Simulation summary

r2SCAN+rVV10 run on PbHg5Cd12Se6S12 in Cm finished: formation enthalpy = -0.58 eV per atom
r²SCAN run on PdHfTi₂S₆ in #149 finished: shear modulus = 30 GPa, E-modulus = 80 GPa
r²SCAN run on Ni₄Al₃Si₂ in #166 finished: mass per unit volume = 5.59 g/cm³, energy relative to competing phases = 38 meV per atom, cohesive energy = 4.86 eV per atom, density of states at the Fermi level = 0.29 per eV per atom
r²SCAN run on Nb₄Fe₅Ni₂Si in #12 finished: average energy of a set of vacancies = 2.12 eV
r2SCAN+rVV10 run on ordered CdTe₀.₅Se₀.₅ in #115 finished: formation enthalpy = -0.61 eV per atom
r²SCAN run on Pd₄AgHg₃ in #123 finished: formation enthalpy = -0.21 eV per atom
r2SCAN+rVV10 run on Ga₆Te₅Se in #36, (001) facet finished: surface energy γ = 0.12 J/m^2
GGA-PBEsol run on La₂Zr₄Ti₂N₉ in #12 finished: magnetic moment per atom = 0.00 μB per atom
r²SCAN run on ordered W₀.₈₇₅Mo₀.₁₂₅ in #229 finished: formation enthalpy = 0.01 eV per atom
HSE run on Be8Se3S5 in P-4 finished: formation enthalpy = -1.09 eV per atom
r²SCAN run on Fe₃CoN in #221 finished: volume = 10.7 Å^3/atom
HSEsol run on Mg₃Mo₂O₉ in #62 finished: formation enthalpy = -2.40 eV per atom
r2SCAN+rVV10 run on IrSb₂ in #14 finished: mass per unit volume = 10.90 g/cm³, energy relative to competing phases = -87 meV per atom, cohesive energy = 4.83 eV per atom; vs experiment: density 10.98 g/cm³ (300 K)
r²SCAN run on LaNiAl in P-62m finished: volume = 20.1 Å^3/atom
r²SCAN run on Co2HfSi in P63/mmc finished: shear modulus = 95 GPa, E-modulus = 242 GPa
RPBE run on V₂Ni₄Cu₃ in #12, (001) facet, slab: large finished: H adsorption energy (RPBE) = -0.20 eV, S adsorption energy (RPBE) = -1.06 eV, hydrogen adsorption energy minus sulfur adsorption energy calculated with the RPBE functional = 0.86 eV
RPBE run on Ru2MnSn in I4/mmm, (114) surface finished: O adsorption energy (RPBE) = -0.12 eV, N adsorption energy (RPBE) = -0.59 eV, nitrogen adsorption energy minus oxygen adsorption energy calculated with the RPBE functional = -0.47 eV
a learned potential, harmonic, on a structure that the potential relaxed and DFT didn't run on GdAlO₃ in #167 finished: MLIP-predicted lowest ω_opt(Γ) (< 0 if imaginary) = 40 cm-1, MLIP highest zone-center phonon frequency without the non-analytical correction = 794 cm-1, lowest phonon frequency at cell-doubling wavevectors from a machine-learning potential (negative if imaginary) = 59 cm-1, largest imaginary phonon frequency from a machine-learning potential (given as negative, 0 if none) = 0 cm-1, maximum phonon frequency (machine-learning potential) = 796 cm-1, mean phonon frequency ⟨ω⟩ (MLIP) = 395 cm-1
r²SCAN run on TlPbSbO₆ in #149, (0001) facet finished: ionisation energy = 7.82 eV
r²SCAN run on Sc₄Ti₉C₁₁ in #12 finished: volume = 11.8 Å^3/atom
r²SCAN run on TiRuBe₂ in #225 finished: mass per unit volume = 6.12 g/cm³, energy relative to competing phases = 322 meV per atom, cohesive energy = 4.96 eV per atom, density of states at the Fermi level = 0.66 per eV per atom
r²SCAN run on Y₂₃CuAl₈O₄₈ in #1 finished: mass per unit volume = 4.95 g/cm³, energy relative to competing phases = 31 meV per atom, cohesive energy = 6.92 eV per atom
HSE run on SrCa₂WO₆ in #146 finished: low-frequency dielectric constant = 27.8
r²SCAN run on AlZr₃Ge₂Se₃ in #59 finished: compression modulus = 112 GPa